Formula; Space group; System; Method; Remark; Surface energy [J/m²]
tetragonal SrZnAsF (100); P4/nmm; 4.1 Å thick film; SevenNet-l3i5 (machine-learned potential); -; 0.5
hexagonal BaPtZn (11-20); P-6m2; 8.8 Å thick film; HSE06 hybrid DFT; doubtful: it includes the strain energy of another functional's geometry; 0.6
monoclinic NaRuPb2O6 (001); P21/c; 12.1 Å thick film; r2SCAN meta-GGA; -; 0.6
cubic Ba2LuWO6 (110); Fm-3m; 11.7 Å thick film; HISS; doubtful: it includes the strain energy of another functional's geometry; 1.2